DFT results

1. F-doped cubic SrTiO3 (Pm-3m) with 2.08% of the O sites substituted (1.0×10²¹ cm⁻³), periodic array of neutral dopants, at the undoped r2SCAN lattice, no spin-orbit coupling: TASK on r2SCAN geometries (remark: not checked against measurements; forms that distort the whole host were lower) energy shift of the top of the valence band on doping, with the cores of the host atoms lined up -0.063 eV, Bloch spectral weight of the VB edge 97 %, F character of the VBM 0.1 %, dopant-induced CB edge shift (host-core reference) 0.087 eV, fraction of spectral weight preserved at the conduction band edge 99 %, F character at the bottom of the conduction band 0.0 %
2. 2H-WSe2 (P63/mmc) with a substitutional F_Se density of 6.7×10²⁰ cm⁻³ (2.08% of the Se sublattice), bulk layered crystal, periodic array of neutral dopants, at the undoped r2SCAN+rVV10 lattice, site symmetry m, no spin-orbit coupling: LAK on r2SCAN+rVV10 geometries (remark: not checked against measurements; another form is close in energy, and other methods may prefer it) energy shift of the top of the valence band on doping, with the cores of the host atoms lined up -0.007 eV, Bloch spectral weight of the VB edge 98 %, F character of the VBM 0.2 %, E_v(minority spin) − E_v(majority spin) 0.019 eV, dopant-induced CB edge shift (host-core reference) 0.008 eV, fraction of spectral weight preserved at the conduction band edge 94 %
3. orthorhombic Pmc2₁ MgZnO2 with Ta at 1.3×10²¹ cm⁻³ on 6.25% of Zn sites, ordered alloy, periodic array of neutral dopants, at the undoped r2SCAN lattice, site symmetry m, no spin-orbit coupling: LAK on r2SCAN geometries (remark: not checked against measurements; another form is close in energy, and other methods may prefer it; its carriers are neither clearly free nor bound) energy shift of the top of the valence band on doping, with the cores of the host atoms lined up -0.052 eV, Bloch spectral weight of the VB edge 79 %, Ta character of the VBM 0.1 %
4. Zn2SnO4 (P4122) doped to 3.1×10²¹ cm⁻³ with Ti on the Sn sublattice (25% of sites), periodic array of neutral dopants, at the undoped r2SCAN lattice, no spin-orbit coupling: LAK on r2SCAN geometries (remark: not checked against measurements) energy shift of the top of the valence band on doping, with the cores of the host atoms lined up 0.006 eV, Bloch spectral weight of the VB edge 96 %, Ti character of the VBM 0.3 %, dopant-induced CB edge shift (host-core reference) 0.323 eV, fraction of spectral weight preserved at the conduction band edge 91 %, Ti character at the bottom of the conduction band 1.3 %
5. InN (P63mc) with Si on 6.25% of the In sites (2.0×10²¹ cm⁻³), periodic array of neutral dopants, at the undoped r2SCAN lattice, no spin-orbit coupling: LAK on r2SCAN geometries (remark: not checked against measurements) energy shift of the top of the valence band on doping, with the cores of the host atoms lined up -0.029 eV, Bloch spectral weight of the VB edge 77 %, Si character of the VBM 0.2 %, dopant-induced CB edge shift (host-core reference) -0.157 eV, fraction of spectral weight preserved at the conduction band edge 95 %, Si character at the bottom of the conduction band 3.0 %
6. Se-doped cubic BN (F-43m) with 3.12% of the N sites substituted (2.7×10²¹ cm⁻³), periodic array of neutral dopants, at the undoped r2SCAN lattice, no spin-orbit coupling: TASK on r2SCAN geometries (remark: not checked against measurements) energy shift of the top of the valence band on doping, with the cores of the host atoms lined up 0.181 eV, Bloch spectral weight of the VB edge 89 %, Se character of the VBM 9.6 %, dopant-induced CB edge shift (host-core reference) -0.263 eV, fraction of spectral weight preserved at the conduction band edge 98 %, Se character at the bottom of the conduction band 6.1 %
7. F-43m AlP host with tellurium incorporated at 3.12% of the phosphorus lattice positions (7.6×10²⁰ cm⁻³), periodic array of neutral dopants, at the undoped r2SCAN lattice, no spin-orbit coupling: HSE06 on r2SCAN geometries (remark: not checked against measurements) energy shift of the top of the valence band on doping, with the cores of the host atoms lined up -0.037 eV, Bloch spectral weight of the VB edge 100 %, Te character of the VBM 3.8 %, dopant-induced CB edge shift (host-core reference) -0.082 eV, fraction of spectral weight preserved at the conduction band edge 99 %, Te character at the bottom of the conduction band 2.5 %
8. F-43m GaSb host with zinc incorporated at 1.56% of the gallium lattice positions (2.7×10²⁰ cm⁻³), periodic array of neutral dopants, at the undoped r2SCAN+rVV10 lattice, no spin-orbit coupling: DFT (r2SCAN) (remark: not checked against measurements) energy shift of the top of the valence band on doping, with the cores of the host atoms lined up 0.037 eV, Bloch spectral weight of the VB edge 99 %, Zn character of the VBM 0.7 %, dopant-induced CB edge shift (host-core reference) 0.031 eV, fraction of spectral weight preserved at the conduction band edge 98 %, Zn character at the bottom of the conduction band 0.2 %
9. AlN (P63mc) with Sn on 1.39% of the Al sites (6.7×10²⁰ cm⁻³), periodic array of neutral dopants, at the undoped r2SCAN lattice, no spin-orbit coupling: DFT (r2SCAN) (remark: not checked against measurements) energy shift of the top of the valence band on doping, with the cores of the host atoms lined up -0.007 eV, Bloch spectral weight of the VB edge 95 %, Sn character of the VBM 0.7 %, E_v(minority spin) − E_v(majority spin) 0.022 eV
10. Pmc2₁ MgZnO2 with an Al-for-Zn substitution level of 3.12% (6.6×10²⁰ cm⁻³), ordered alloy, periodic array of neutral dopants, at the undoped r2SCAN lattice, no spin-orbit coupling: LAK on r2SCAN geometries (remark: not checked against measurements) energy shift of the top of the valence band on doping, with the cores of the host atoms lined up -0.004 eV, Bloch spectral weight of the VB edge 92 %, Al character of the VBM 0.0 %, dopant-induced CB edge shift (host-core reference) -0.026 eV, fraction of spectral weight preserved at the conduction band edge 100 %, Al character at the bottom of the conduction band 0.7 %
11. ZnSe (F-43m) at 6.25% I occupancy of the Se site (1.4×10²¹ I atoms per cm³), periodic array of neutral dopants, at the undoped r2SCAN lattice, no spin-orbit coupling: DFT (r2SCAN) (remark: not checked against measurements) energy shift of the top of the valence band on doping, with the cores of the host atoms lined up -0.082 eV, Bloch spectral weight of the VB edge 96 %, I character of the VBM 3.3 %, dopant-induced CB edge shift (host-core reference) -0.035 eV, fraction of spectral weight preserved at the conduction band edge 96 %, I character at the bottom of the conduction band 1.7 %
12. MgZnO2 (Pmc21) with Sb on 12.5% of the Zn sites (2.6×10²¹ cm⁻³), ordered alloy, periodic array of neutral dopants, at the undoped r2SCAN lattice, site symmetry m, no spin-orbit coupling: HSE06 on r2SCAN geometries (remark: not checked against measurements; the host is distorted throughout the cell; another form is close in energy, and other methods may prefer it) energy shift of the top of the valence band on doping, with the cores of the host atoms lined up -0.111 eV, Bloch spectral weight of the VB edge 85 %, Sb character of the VBM 0.2 %, E_v(minority spin) − E_v(majority spin) 0.024 eV
13. AlSb (F-43m) at 6.25% Se occupancy of the Sb site (1.1×10²¹ Se atoms per cm³), periodic array of neutral dopants, at the undoped r2SCAN+rVV10 lattice, no spin-orbit coupling: HSE06 on r2SCAN geometries (remark: not checked against measurements; its carriers are neither clearly free nor bound) energy shift of the top of the valence band on doping, with the cores of the host atoms lined up -0.104 eV, Bloch spectral weight of the VB edge 93 %, Se character of the VBM 1.5 %
14. 2H-MoTe2 (P63/mmc) with a substitutional Ge_Te density of 5.4×10²⁰ cm⁻³ (2.08% of the Te sublattice), bulk layered crystal, periodic array of neutral dopants, at the undoped r2SCAN+rVV10 lattice, no spin-orbit coupling: TASK on r2SCAN+rVV10 geometries (remark: not checked against measurements) energy shift of the top of the valence band on doping, with the cores of the host atoms lined up -0.021 eV, Bloch spectral weight of the VB edge 95 %, Ge character of the VBM 0.2 %, dopant-induced CB edge shift (host-core reference) -0.015 eV, fraction of spectral weight preserved at the conduction band edge 87 %, Ge character at the bottom of the conduction band 0.7 %
15. BP (F-43m) at 3.12% C occupancy of the P site (1.3×10²¹ C atoms per cm³), periodic array of neutral dopants, at the undoped r2SCAN lattice, no spin-orbit coupling: LAK on r2SCAN geometries (remark: not checked against measurements) energy shift of the top of the valence band on doping, with the cores of the host atoms lined up 0.117 eV, Bloch spectral weight of the VB edge 98 %, C character of the VBM 2.3 %, dopant-induced CB edge shift (host-core reference) 0.107 eV, fraction of spectral weight preserved at the conduction band edge 99 %, C character at the bottom of the conduction band 0.3 %
16. GaP (F-43m) with In on 3.12% of the Ga sites (7.7×10²⁰ cm⁻³), periodic array of neutral dopants, at the undoped r2SCAN lattice, no spin-orbit coupling: TASK on r2SCAN geometries (remark: not checked against measurements) energy shift of the top of the valence band on doping, with the cores of the host atoms lined up 0.020 eV, Bloch spectral weight of the VB edge 99 %, In character of the VBM 1.2 %, dopant-induced CB edge shift (host-core reference) 0.006 eV, fraction of spectral weight preserved at the conduction band edge 99 %, In character at the bottom of the conduction band 1.6 %
17. F-43m InAs host with gallium incorporated at 3.12% of the indium lattice positions (5.6×10²⁰ cm⁻³), periodic array of neutral dopants, at the undoped r2SCAN+rVV10 lattice, no spin-orbit coupling: LAK on r2SCAN geometries (remark: not checked against measurements) energy shift of the top of the valence band on doping, with the cores of the host atoms lined up -0.005 eV, Bloch spectral weight of the VB edge 99 %, Ga character of the VBM 0.5 %, dopant-induced CB edge shift (host-core reference) -0.036 eV, fraction of spectral weight preserved at the conduction band edge 99 %, Ga character at the bottom of the conduction band 2.2 %
18. F-43m AlAs host with tellurium incorporated at 3.12% of the arsenic lattice positions (6.8×10²⁰ cm⁻³), periodic array of neutral dopants, at the undoped r2SCAN lattice, no spin-orbit coupling: LAK on r2SCAN geometries (remark: not checked against measurements) energy shift of the top of the valence band on doping, with the cores of the host atoms lined up -0.049 eV, Bloch spectral weight of the VB edge 100 %, Te character of the VBM 2.7 %, dopant-induced CB edge shift (host-core reference) -0.048 eV, fraction of spectral weight preserved at the conduction band edge 99 %, Te character at the bottom of the conduction band 2.9 %
19. orthorhombic Pmc2₁ MgZnO2 with Mo at 1.3×10²¹ cm⁻³ on 6.25% of Mg sites, ordered alloy, periodic array of neutral dopants, at the undoped r2SCAN lattice, site symmetry 1, no spin-orbit coupling: TASK on r2SCAN geometries (remark: not checked against measurements; another form is close in energy, and other methods may prefer it; its carriers are neither clearly free nor bound) energy shift of the top of the valence band on doping, with the cores of the host atoms lined up -0.047 eV, Bloch spectral weight of the VB edge 92 %, Mo character of the VBM 0.6 %, E_v(minority spin) − E_v(majority spin) 0.029 eV
20. cubic SiC (3C, F-43m) with 3.12% of the carbon atoms replaced by selenium (1.5×10²¹ cm⁻³), periodic array of neutral dopants, at the undoped r2SCAN lattice, no spin-orbit coupling: LAK on r2SCAN geometries (remark: not checked against measurements) energy shift of the top of the valence band on doping, with the cores of the host atoms lined up -0.077 eV, Bloch spectral weight of the VB edge 99 %, Se character of the VBM 3.0 %, dopant-induced CB edge shift (host-core reference) -0.268 eV, fraction of spectral weight preserved at the conduction band edge 98 %, Se character at the bottom of the conduction band 2.8 %
21. orthorhombic Pmc2₁ MgZnO2 with W at 2.6×10²¹ cm⁻³ on 12.5% of Mg sites, ordered alloy, periodic array of neutral dopants, at the undoped r2SCAN lattice, no spin-orbit coupling: HSE06 on r2SCAN geometries (remark: not checked against measurements; the host is distorted throughout the cell) energy shift of the top of the valence band on doping, with the cores of the host atoms lined up -0.052 eV, Bloch spectral weight of the VB edge 53 %, W character of the VBM 0.2 %, E_v(minority spin) − E_v(majority spin) 0.033 eV
22. AlP (F-43m) at 6.25% S occupancy of the P site (1.5×10²¹ S atoms per cm³), periodic array of neutral dopants, at the undoped r2SCAN lattice, no spin-orbit coupling: TASK on r2SCAN geometries (remark: not checked against measurements) energy shift of the top of the valence band on doping, with the cores of the host atoms lined up -0.115 eV, Bloch spectral weight of the VB edge 95 %, S character of the VBM 1.5 %, dopant-induced CB edge shift (host-core reference) -0.122 eV, fraction of spectral weight preserved at the conduction band edge 99 %, S character at the bottom of the conduction band 3.7 %
23. O-doped Si (Fd-3m, 3.9×10²⁰ cm⁻³, 0.781 at.% substitutional O), periodic array of neutral dopants, at the undoped r2SCAN lattice, site symmetry mm2, no spin-orbit coupling: LAK on r2SCAN geometries (remark: not checked against measurements) energy shift of the top of the valence band on doping, with the cores of the host atoms lined up -0.033 eV, Bloch spectral weight of the VB edge 91 %, O character of the VBM 0.6 %, dopant-induced CB edge shift (host-core reference) -0.002 eV, fraction of spectral weight preserved at the conduction band edge 90 %, O character at the bottom of the conduction band 0.8 %
24. Fd-3m diamond doped to a level of 5.5×10²¹/cm³ by replacing 3.12% of its C with Bi, periodic array of neutral dopants, at the undoped r2SCAN lattice, no spin-orbit coupling: TASK on r2SCAN geometries (remark: not checked against measurements; its carriers are neither clearly free nor bound) energy shift of the top of the valence band on doping, with the cores of the host atoms lined up 0.555 eV, Bloch spectral weight of the VB edge 67 %, Bi character of the VBM 14 %
25. F-43m CdTe host with nitrogen incorporated at 1.56% of the tellurium lattice positions (2.3×10²⁰ cm⁻³), periodic array of neutral dopants, at the undoped r2SCAN+rVV10 lattice, no spin-orbit coupling: DFT (r2SCAN) (remark: not checked against measurements) energy shift of the top of the valence band on doping, with the cores of the host atoms lined up 0.001 eV, Bloch spectral weight of the VB edge 97 %, N character of the VBM 1.2 %, dopant-induced CB edge shift (host-core reference) -0.123 eV, fraction of spectral weight preserved at the conduction band edge 90 %, N character at the bottom of the conduction band 1.9 %
26. Zn2SnO4 (P4122) doped to 1.5×10²¹ cm⁻³ with F on the O sublattice (3.12% of sites), periodic array of neutral dopants, site beside 3 Zn and 1 Sn, at the undoped r2SCAN lattice, site symmetry 1, no spin-orbit coupling: LAK on r2SCAN geometries (remark: not checked against measurements; another form is close in energy, and other methods may prefer it) energy shift of the top of the valence band on doping, with the cores of the host atoms lined up -0.045 eV, Bloch spectral weight of the VB edge 93 %, F character of the VBM 0.1 %, dopant-induced CB edge shift (host-core reference) -0.120 eV, fraction of spectral weight preserved at the conduction band edge 99 %, F character at the bottom of the conduction band 0.8 %